We ran r²SCAN on the (101) surface plane of PdFeOTe (space group P4/nmm) (3.5 Å thick film) (remark: doubtful: the cells may differ in a second way, such as a distortion that only some of them made, so their differences needn't come from the stated change) and found that its magnetic moment is 0.93 μB/atom.
When a gold dopant on a nickel site in Ta₂NiAl₃ (space group R3̄m) (1 out of 4) is calculated with HSE06, the N(E) within ~0.4 eV of EF is 0.335 states/eV per atom.
We ran rVV10 on a sheet of CaZnAsCl (space group R3̄m) (2-layer) and found that its cleavage energy Ecl is 0.27 J/m2.
We ran HISS on the (010) surface plane of GaAlAsSb (space group Pmm2) (18.8 Å thick film) and found that its calculated minimum direct energy gap is 1.746 eV.